First-principles data

LDA gives ScAl2InN4 (scandium aluminum indium nitride) [Pmmm] an enthalpy of formation of -1.1 eV/atom. PET-MAD-S 1.6 (machine-learned potential) predicts that C3Hf3N2NbZr [Imm2] has an enthalpy of formation of -1.4 eV/atom. PET-MAD-S 1.6 (machine-learned potential) predicts that CaCd3Si (calcium cadmium silicide) [P4/nmm] has an enthalpy of formation of -0.1 eV/atom. r2SCAN gives GaBNP [Pmn21] an enthalpy of formation of -0.5 eV/atom. rev-vdW-DF2 gives a sheet of In2TeSe [Pmn21] (1 layer) an enthalpy of formation of -0.3 eV/atom. PBE predicts that the Na-Au compound Na2Au [I4/mcm] has an enthalpy of formation of -0.3 eV/atom. PET-OMat-S (machine-learned potential) gives TiSnSe4 [C2/m] (remark: doubtful: it includes the strain energy of another functional's geometry) an enthalpy of formation of -0.6 eV/atom. PBE predicts that NaSbSe2 [Fd-3m] has an enthalpy of formation of -0.6 eV/atom. LDA predicts that a 2D form of HfS5SeZr [Pm] (layer number N = 1) (remark: doubtful: it includes the strain energy of another functional's geometry) has an enthalpy of formation of -1.4 eV/atom. SevenNet-l3i5 (machine-learned potential) gives WMoSi4 [C2/m] an enthalpy of formation of -0.4 eV/atom. LDA predicts that a sheet of vulcanite CuTe [Pmmn] (1 layer) (remark: doubtful: it includes the strain energy of another functional's geometry) has an enthalpy of formation of 0.0 eV/atom. PBEsol predicts that BaHfO6SrTi [I-4] (remark: doubtful: it includes the strain energy of another functional's geometry) has an enthalpy of formation of -3.3 eV/atom.